crystal & theory & remark & result \\
\hline
non-crystalline La$_2$O$_3$-TiO$_2$ (molar ratio 43.9:56.1) & r2SCAN+rVV10 & a learned potential made the glass; this method failed its lab check; its conductivities tend to be low & Allen-Feldman thermal conductivity (600 K) 0.893 W/(m K) \\
non-crystalline Zr$_{0.48}$Al$_{0.31}$Hf$_{0.21}$O$_{1.14}$N$_{0.47}$ & r2SCAN+rVV10 & a learned potential made the glass; this method failed its lab check; its conductivities tend to be low & Allen-Feldman thermal conductivity (100 K) 0.426 W/(m K); Allen-Feldman thermal conductivity (150 K) 0.618 W/(m K); Allen-Feldman thermal conductivity (200 K) 0.765 W/(m K); Allen-Feldman thermal conductivity (250 K) 0.872 W/(m K); Allen-Feldman thermal conductivity (400 K) 1.05 W/(m K); Allen-Feldman thermal conductivity (500 K) 1.10 W/(m K) \\
non-crystalline La$_2$O$_3$-TiO$_2$ (molar ratio 46:54) & r2SCAN+rVV10 & a learned potential made the glass; this method failed its lab check; its conductivities tend to be low & Allen-Feldman thermal conductivity (100 K) 0.413 W/(m K); Allen-Feldman thermal conductivity (150 K) 0.555 W/(m K); Allen-Feldman thermal conductivity (200 K) 0.655 W/(m K); Allen-Feldman thermal conductivity (250 K) 0.724 W/(m K); Allen-Feldman thermal conductivity (400 K) 0.833 W/(m K); Allen-Feldman thermal conductivity (500 K) 0.866 W/(m K) \\
non-crystalline Ge$_{43}$Se$_{40}$S$_{17}$ & r2SCAN+rVV10 & a learned potential made the glass; this method failed its lab check; its conductivities tend to be low & Allen-Feldman thermal conductivity (100 K) 0.170 W/(m K); Allen-Feldman thermal conductivity (150 K) 0.184 W/(m K); Allen-Feldman thermal conductivity (200 K) 0.190 W/(m K); Allen-Feldman thermal conductivity (250 K) 0.193 W/(m K); Allen-Feldman thermal conductivity (400 K) 0.197 W/(m K); Allen-Feldman thermal conductivity (500 K) 0.198 W/(m K) \\
non-crystalline B$_2$O$_3$-CaO-Al$_2$O$_3$ (molar ratio 40.6:55.1:4.3) & r2SCAN+rVV10 & a learned potential made the glass; this method failed its lab check; its conductivities tend to be low & Allen-Feldman thermal conductivity (100 K) 0.441 W/(m K); Allen-Feldman thermal conductivity (150 K) 0.579 W/(m K); Allen-Feldman thermal conductivity (200 K) 0.660 W/(m K); Allen-Feldman thermal conductivity (250 K) 0.713 W/(m K); Allen-Feldman thermal conductivity (400 K) 0.802 W/(m K); Allen-Feldman thermal conductivity (500 K) 0.837 W/(m K) \\
non-crystalline SnO$_2$-In$_2$O$_3$-SiO$_2$ (molar ratio 81.8:10.5:7.7) & r2SCAN+rVV10 & a learned potential made the glass; this method failed its lab check; its conductivities tend to be low & Allen-Feldman thermal conductivity (600 K) 0.863 W/(m K) \\
non-crystalline Al$_2$O$_3$-ZrO$_2$-HfO$_2$ (molar ratio 29.9:49.4:20.8) & r2SCAN+rVV10 & a learned potential made the glass; this method failed its lab check; its conductivities tend to be low & Allen-Feldman thermal conductivity (100 K) 0.429 W/(m K); Allen-Feldman thermal conductivity (150 K) 0.643 W/(m K); Allen-Feldman thermal conductivity (200 K) 0.808 W/(m K); Allen-Feldman thermal conductivity (250 K) 0.930 W/(m K); Allen-Feldman thermal conductivity (400 K) 1.13 W/(m K); Allen-Feldman thermal conductivity (500 K) 1.20 W/(m K) \\
non-crystalline SiO$_2$-CaO (molar ratio 51:49) & r2SCAN+rVV10 & a learned potential made the glass; this method failed its lab check; its conductivities tend to be low & Allen-Feldman thermal conductivity (600 K) 0.940 W/(m K) \\
non-crystalline Si$_{0.77}$Y$_{0.18}$B$_{0.05}$O$_{0.88}$N$_{0.67}$ & r2SCAN+rVV10 & a learned potential made the glass; this method failed its lab check; its conductivities tend to be low & Allen-Feldman thermal conductivity (600 K) 1.11 W/(m K) \\
amorphous Zn50In31W19 oxide & r2SCAN+rVV10 & a learned potential made the glass; this method failed its lab check; its conductivities tend to be low & Allen-Feldman thermal conductivity (600 K) 0.738 W/(m K) \\
non-crystalline Ge$_{32}$Sb$_{29}$Te$_{29}$Se$_{10}$ & r2SCAN+rVV10 & a learned potential made the glass; this method failed its lab check; its conductivities tend to be low & Allen-Feldman thermal conductivity (100 K) 0.151 W/(m K); Allen-Feldman thermal conductivity (150 K) 0.158 W/(m K); Allen-Feldman thermal conductivity (200 K) 0.161 W/(m K); Allen-Feldman thermal conductivity (250 K) 0.162 W/(m K); Allen-Feldman thermal conductivity (400 K) 0.164 W/(m K); Allen-Feldman thermal conductivity (500 K) 0.164 W/(m K) \\
non-crystalline Al$_2$O$_3$-HfO$_2$-TiO$_2$ (molar ratio 38.9:54.2:6.9) & r2SCAN+rVV10 & a learned potential made the glass; this method failed its lab check; its conductivities tend to be low & Allen-Feldman thermal conductivity (100 K) 0.373 W/(m K); Allen-Feldman thermal conductivity (150 K) 0.566 W/(m K); Allen-Feldman thermal conductivity (200 K) 0.722 W/(m K); Allen-Feldman thermal conductivity (250 K) 0.840 W/(m K); Allen-Feldman thermal conductivity (400 K) 1.04 W/(m K); Allen-Feldman thermal conductivity (500 K) 1.10 W/(m K) \\
non-crystalline Te$_{56}$Ge$_{33}$In$_{11}$ & r2SCAN+rVV10 & a learned potential made the glass; this method failed its lab check; its conductivities tend to be low & Allen-Feldman thermal conductivity (100 K) 0.141 W/(m K); Allen-Feldman thermal conductivity (150 K) 0.148 W/(m K); Allen-Feldman thermal conductivity (200 K) 0.150 W/(m K); Allen-Feldman thermal conductivity (250 K) 0.151 W/(m K); Allen-Feldman thermal conductivity (400 K) 0.152 W/(m K); Allen-Feldman thermal conductivity (500 K) 0.153 W/(m K) \\
non-crystalline S$_{25}$Si$_{25}$Te$_{50}$ & r2SCAN+rVV10 & a learned potential made the glass; this method failed its lab check; its conductivities tend to be low & Allen-Feldman thermal conductivity (100 K) 0.107 W/(m K); Allen-Feldman thermal conductivity (150 K) 0.112 W/(m K); Allen-Feldman thermal conductivity (200 K) 0.115 W/(m K); Allen-Feldman thermal conductivity (250 K) 0.117 W/(m K); Allen-Feldman thermal conductivity (400 K) 0.119 W/(m K); Allen-Feldman thermal conductivity (500 K) 0.120 W/(m K) \\
amorphous Hf51Zr40Sr9 oxide & r2SCAN+rVV10 & a learned potential made the glass; this method failed its lab check; its conductivities tend to be low & Allen-Feldman thermal conductivity (600 K) 0.995 W/(m K) \\
amorphous Ta74La19Si7 oxide & r2SCAN+rVV10 & a learned potential made the glass; this method failed its lab check; its conductivities tend to be low & Allen-Feldman thermal conductivity (100 K) 0.352 W/(m K); Allen-Feldman thermal conductivity (150 K) 0.467 W/(m K); Allen-Feldman thermal conductivity (200 K) 0.550 W/(m K); Allen-Feldman thermal conductivity (250 K) 0.611 W/(m K); Allen-Feldman thermal conductivity (400 K) 0.716 W/(m K); Allen-Feldman thermal conductivity (500 K) 0.750 W/(m K) \\